Computed values

Task: estimate the DFT (r2SCAN) result for the (321) surface of Fe₇Ir (#229).
Answer: surface energy 2.67 J/m2

Q: What does r2SCAN+rVV10 give for the (001) surface of KInSb4 (Pnma) (remark: may be polar)?
A: The surface energy is 0.52 J/m2.

Task: estimate the r2SCAN+rVV10 result for the (110) surface of CsPrHgSe3 (Cmcm).
Answer: surface energy 0.48 J/m2

Task: estimate the DFT (r2SCAN) result for the (001) surface of TiFe₂Co₅ (#55).
Answer: surface energy 2.48 J/m2

Task: estimate the DFT (r2SCAN) result for the (111) surface of SrSc₂S₄ (#62).
Answer: surface energy 0.83 J/m2

Task: estimate the DFT (r2SCAN) result for the (01-1) surface of Mn₄Ru₃Ga₂ (#2).
Answer: surface energy 1.81 J/m2

Task: estimate the DFT (r2SCAN) result for the (113) surface of La₂TlIn (#123).
Answer: surface energy 0.86 J/m2

Task: estimate the DFT (r2SCAN) result for the (10-11) surface of LaHf₂N₃ (#164).
Answer: surface energy 1.65 J/m2

Q: What does DFT (r2SCAN) give for the (111) surface of SrMg₁₆Al₁₂ (#217)?
A: The surface energy is 0.84 J/m2.

Task: estimate the r2SCAN+rVV10 result for the (110) surface of Ag₃Sn₄Se₈ (#12).
Answer: surface energy 0.44 J/m2

Task: estimate the DFT (r2SCAN) result for the (321) surface of W₃Re (#223).
Answer: surface energy 3.70 J/m2

Task: estimate the DFT (r2SCAN) result for the (11-2) surface of BaCaFeN₂ (#12).
Answer: surface energy 0.69 J/m2

Task: estimate the r2SCAN+U result for the (101) surface of perovskite calcium manganese oxide (#62) (remark: may be polar).
Answer: surface energy 1.46 J/m2

Task: estimate the DFT (r2SCAN) result for the (101) surface of Hf₂Mo₂C₃ (#12).
Answer: surface energy 2.22 J/m2

Q: What does DFT (r2SCAN) give for the (10-10) surface of BaPd3In2 (P6/mmm)?
A: The surface energy is 0.92 J/m2.

Task: estimate the r2SCAN+rVV10 result for the (0001) surface of LaAl₂Ge₂ (#164).
Answer: surface energy 0.98 J/m2

Q: What does DFT (r2SCAN) give for the (211) surface of BeSnP₂ (#122) (remark: may be polar)?
A: The surface energy is 1.03 J/m2.

Q: What does DFT (r2SCAN) give for the (101) surface of Hg2Cd3SeS4 (I-4m2)?
A: The surface energy is 0.41 J/m2.

Q: What does DFT (r2SCAN) give for the (11-1) surface of Ni6O7 (P-1)?
A: The surface energy is 1.16 J/m2.

Q: What does r2SCAN+rVV10 give for the (001) surface of rock-salt yttrium monobismuthide?
A: The surface energy is 0.69 J/m2.

Q: What does DFT (r2SCAN) give for the (112) surface of VNi15Sn4 (P4/mmm) (no spin)?
A: The surface energy is 1.97 J/m2.

Task: estimate the DFT (r2SCAN) result for the (013) surface of Ca₂AgAu₂ (#71).
Answer: surface energy 0.81 J/m2

Q: What does DFT (r2SCAN) give for the (001) surface of LiMg2Ag2 (I4/mmm)?
A: The surface energy is 0.75 J/m2.

Q: What does DFT (r2SCAN) give for the (112) surface of Cu₆Sn₅ (#15)?
A: The surface energy is 0.83 J/m2.

Task: estimate the DFT (PBEsol) result for the (10-12) surface of Y5Sb3 (P63/mcm).
Answer: surface energy 1.05 J/m2

Task: estimate the DFT (r2SCAN) result for the (11-2) surface of Dy₂PdGe (#11).
Answer: surface energy 1.09 J/m2

Q: What does r2SCAN+rVV10 give for the (130) surface of MgHg₂Se₃ (#44)?
A: The surface energy is 0.40 J/m2.

Task: estimate the DFT (r2SCAN) result for the (110) surface of beta-Mn-type Mo₃Re₂C.
Answer: surface energy 2.92 J/m2

Q: What does r2SCAN+rVV10 give for the (103) surface of Y₃InTe₂ (#71)?
A: The surface energy is 0.76 J/m2.

Q: What does r2SCAN+rVV10 give for the (11-2) surface of Cs₂SnSe₃ (#12)?
A: The surface energy is 0.26 J/m2.

Task: estimate the DFT (PBEsol) result for the (311) surface of Zr₄Ni₂N (#227) (ISPIN = 1).
Answer: surface energy 2.22 J/m2

Task: estimate the DFT (r2SCAN) result for the (10-11) surface of Sc2In2S (R-3m).
Answer: surface energy 0.79 J/m2